Within DFT (PBEsol), the (100) surface of ordered NiGe0.5Si0.5 [Pmn2_1, No. 31] (5.0 Å film) is found to have an electronic density of states near the Fermi level (within about 0.2 eV) of 0.491 states/eV per atom.

Within DFT (PBEsol), the (001) surface of rutile WO2 [P42/mnm] (5.3 Å film) is found to have an electronic density of states near the Fermi level (within about 0.2 eV) of 0.187 states/eV per atom.

The (11-20) surface of InGaP2 [R-3m] (3.7 Å film) was studied in DFT (PBEsol), where its electronic density of states near the Fermi level (within about 0.2 eV) equals 0.295 states/eV per atom.

Within DFT (PBEsol), the (010) surface of Ru2PtNi [Cm, No. 8] (4.0 Å film) is found to have an electronic density of states near the Fermi level (within about 0.2 eV) of 1.744 states/eV per atom.

Within r²SCAN+rVV10, the (100) surface of Ni2PI [Pmn2_1, No. 31] (5.2 Å film) is found to have an electronic density of states near the Fermi level (within about 0.2 eV) of 0.656 states/eV per atom.

The (100) surface of TiSi2-type TiGe2 (6.2 Å film) was studied in DFT (PBEsol), where its electronic density of states near the Fermi level (within about 0.2 eV) equals 0.858 states/eV per atom.

Within DFT (PBEsol), the (100) surface of ordered Hf0.5Ti0.5N [P4/nmm, No. 129] (6.3 Å film) is found to have an electronic density of states near the Fermi level (within about 0.2 eV) of 0.533 states/eV per atom.

Within DFT (PBEsol), the (010) surface of ordered Ta0.25Nb0.75As0.25P0.75 [Cm, No. 8] (5.0 Å film) is found to have an electronic density of states near the Fermi level (within about 0.2 eV) of 0.667 states/eV per atom.

The (010) surface of Fe3CoNi2 [C2/m, No. 12] (7.2 Å film) was studied in r2SCAN meta-GGA, where its electronic density of states near the Fermi level (within about 0.2 eV) equals 0.855 states/eV per atom, its spin polarization near the Fermi level equals -69.47 % and its highest spin magnetic moment among all atomic sites equals 3.171 μ_B.

Within DFT (PBEsol), the (100) surface of VNbO4 [Imm2, No. 44] (7.9 Å film) is found to have an electronic density of states near the Fermi level (within about 0.2 eV) of 0.286 states/eV per atom, a spin polarization near the Fermi level of 95.78 % and a highest spin magnetic moment among all atomic sites of 1.273 μ_B.

The (10-10) surface of CoZnTe2 [P-3m1, No. 164] (7.3 Å film) was studied in DFT (PBEsol), where its electronic density of states near the Fermi level (within about 0.2 eV) equals 0.556 states/eV per atom.

Within MS2, the (111) surface of alpha-Al (11.6 Å film) is found to have an electronic density of states near the Fermi level (within about 0.2 eV) of 0.420 states/eV per atom.

The (11-20) surface of Li2Ag [R3m] (7.4 Å film) was studied in DFT (PBE), where its electronic density of states near the Fermi level (within about 0.2 eV) equals 0.432 states/eV per atom.

The (110) surface of rock-salt HfC (9.7 Å film) was studied in DFT (PBE), where its electronic density of states near the Fermi level (within about 0.2 eV) equals 0.307 states/eV per atom.

The (100) surface of Re2RuPtSi2 [Pmn21] (3.9 Å film) was studied in DFT (PBEsol), where its electronic density of states near the Fermi level (within about 0.2 eV) equals 0.778 states/eV per atom.

ZrTa2 [I4/mmm] was studied in WC, where its electronic density of states near the Fermi level (within about 0.2 eV) equals 1.272 states/eV per atom and its ⟨v_F⟩ equals 3.726 10⁵ m/s.

A freestanding sheet of Ni2SbTe2 [P6_3/mmc, No. 194] (3 layers) was studied in DFT-LDA, where its electronic density of states near the Fermi level (within about 0.2 eV) equals 0.535 states/eV per atom.

Within DFT (PBE), the (110) surface of rock-salt TiN [Fm-3m] (4.5 Å film) is found to have an electronic density of states near the Fermi level (within about 0.2 eV) of 0.543 states/eV per atom.

Within r2SCAN meta-GGA, the (110) surface of AgCu2Al3 [P2/m, No. 10] (4.8 Å film) (remark: doubtful) is found to have an electronic density of states near the Fermi level (within about 0.2 eV) of 0.249 states/eV per atom.

The (110) surface of Pd [Fm-3m, No. 225] (9.6 Å film) was studied in PBE+rVV10L (remark: doubtful: the average over energy may be far from the value at the Fermi level itself, and can even change the other way), where its electronic density of states near the Fermi level (within about 0.2 eV) equals 2.271 states/eV per atom.

Pt3Au [C2/c, No. 15] was studied in DFT (PBEsol), where its electronic density of states near the Fermi level (within about 0.2 eV) equals 1.245 states/eV per atom.

Within DFT (PBE), CaMnFeP2 [I-4m2, No. 119] is found to have an electronic density of states near the Fermi level (within about 0.2 eV) of 0.875 states/eV per atom.

The (001) surface of KFeSe2 [C2/c] (10.4 Å film) was studied in DFT (PBE) (remark: not the ground state; doubtful), where its electronic density of states near the Fermi level (within about 0.2 eV) equals 0.552 states/eV per atom.

The (10-10) surface of hexagonal Pd2Si (22.2 Å film) was studied in DFT (PBEsol), where its electronic density of states near the Fermi level (within about 0.2 eV) equals 0.208 states/eV per atom.

The (110) surface of Mn2CoNi [P4/mmm, No. 123] (4.0 Å film) was studied in DFT (PBE), where its electronic density of states near the Fermi level (within about 0.2 eV) equals 1.212 states/eV per atom, its spin polarization near the Fermi level equals 26.21 % and its highest spin magnetic moment among all atomic sites equals 3.422 μ_B.

The (10-10) surface of TaVC2 [R-3m] (4.4 Å film) was studied in r2SCAN meta-GGA, where its electronic density of states near the Fermi level (within about 0.2 eV) equals 0.652 states/eV per atom.

A sheet of SnCuO2 [P4mm] (3 layers) was studied in PBE+D3(BJ)+U (remark: doubtful: the k-mesh, or the interpolation on it, may be too coarse), where its electronic density of states near the Fermi level (within about 0.2 eV) equals 0.419 states/eV per atom.

The (001) surface of Fe2Co2Ni [C2/m, No. 12] (10.9 Å film) was studied in vdW-DF-C09, where its electronic density of states near the Fermi level (within about 0.2 eV) equals 1.136 states/eV per atom, its spin polarization near the Fermi level equals -67.37 % and its highest spin magnetic moment among all atomic sites equals 3.018 μ_B.

Within WC, the (110) surface of TiNbCN [P4/mmm, No. 123] (6.6 Å film) is found to have an electronic density of states near the Fermi level (within about 0.2 eV) of 0.394 states/eV per atom.

The (001) surface of Cu2Al3 [Immm, No. 71] (13.9 Å film) was studied in DFT-LDA, where its electronic density of states near the Fermi level (within about 0.2 eV) equals 0.318 states/eV per atom.

Within optB88-vdW, the (10-10) surface of Pd3CuSn4 [P-3m1, No. 164] (7.1 Å film) (remark: doubtful) is found to have an electronic density of states near the Fermi level (within about 0.2 eV) of 0.496 states/eV per atom.

CoFe [Imma] was studied in DFT (PBEsol), where its electronic density of states near the Fermi level (within about 0.2 eV) equals 0.693 states/eV per atom, its ⟨v_F⟩ equals 3.779 10⁵ m/s, its spin polarization near the Fermi level equals -56.99 % and its highest spin magnetic moment among all atomic sites equals 2.627 μ_B. As measured, CoFe (Pm-3m) has an ordered moment of 2.8 μB (for Fe, ordered alloy, approximate, neutron diffraction and magnetization).